First-principles data

formula	system	theory	remark	result
a-SiO$_{2}$ functionalized with OH at 4.1 groups/nm²	S atom (in CH3O3S; bonded to 3 O and C) of the adsorbed product of the step OH* + MeSO3H → O3SMe* + H2O, coverage 0.69 per nm²	r2SCAN ΔSCF on r2SCAN+rVV10 geometries	its lab check passed, but had no case like this; one small patch, and a learned potential made the glass; the surface is metastable, as it has a lower form; the product may have lower forms	S 2p3/2 BE (vs. E$_{vac}$ of the adsorbate-free surface, one-point calibration to experiment) 174.92 eV
zinc-blende ZnS(110), with one H2S for each top Zn, a third of them split into SH and H	surface S atom (bonded to 2 H and Zn; donating 2 H bonds to S; 0.1 Å below the surface's top heavy atom; one of 4 alike)	PBEsol ΔSCF on r2SCAN+rVV10 geometries	its lab check passed, but had no case like this; the surface is metastable, as it has a lower form	sulfur 2p3/2 ionisation energy referred to the vacuum level and calibrated against one measured line 168.37 eV; ΔBE(S 2p3/2) vs. the substrate peak 1.90 eV
Ru(0001), with a quarter layer of O in hcp hollows (2×2)	S atom (bonded to H and C, and to Ru of the surface; donating an H bond to O) of intact adsorbed PhSH, coverage 0.99 per nm²	PBEsol ΔSCF on r2SCAN+rVV10 geometries	its lab check passed, but had no case like this; at best metastable, as a reacted form is lower	S 2p3/2 binding energy (referenced to the Fermi level, calibrated to one measured line) 163.51 eV
bare Cu(111) slab	S atom (bonded to 2 C, and to Cu of the surface) of intact adsorbed thiophene, coverage 1.14 per nm²	RPBE ΔSCF on r2SCAN+rVV10 geometries	its lab check passed, but had no case like this	S 2p3/2 binding energy (referenced to the Fermi level, calibrated to one measured line) 164.22 eV